DFT results

Formula; Space group; System; Theory; Remark; Magnetic moment [μB/atom]; lab value
intermetallic Rh2Ni3; No. 71; +1.5% biaxial strain in the (001) plane; PBEsol; doubtful; 0.18; -
calcium manganese iodide Ca2MnI6; No. 162; -; rev-vdW-DF2+SOC; -; 0.56; -
FeCo6Ga3; P21/m; +1.5% uniaxial strain along [100]; r²SCAN; -; 1.13; -
Cu4Ni2SiGeO10; Cm; -; HSE06; -; 0.44; -
MnCo3Ga4; P4/mmm; -; rMS-RPBEl; -; 0.32; -
rhodium silver fluoride RhAgF6; No. 148; -; WC; -; 0.24; -
Rh2O3(II)-type ferric oxide; -; +1% uniaxial strain along [100]; r²SCAN-L; -; 1.93; unstrained Fe2O3 (maghemite (γ)): saturation moment per atom 0.476 μB (0 K)
intermetallic MoFeGa; No. 44; spins 120° spiral; r²SCAN; doubtful: it relaxed to a cell whose proportions differ from the given one's by over 8%; 0.00; -